First-principles data

Trimethylgallium adsorbed on amorphous Al2O3 with 7.2 OH per nm² (1.11 nm² cell) was studied in r²SCAN+rVV10 (remark: includes a surface proton's move; one patch of a glass that a learned potential made; the slab has a lower form), where its shortest Ga–O distance between the molecule and the surface (Ga in the molecule, O in the surface) equals 2.06 angstrom and its net Bader charge of the adsorbed molecule equals -0.04 e.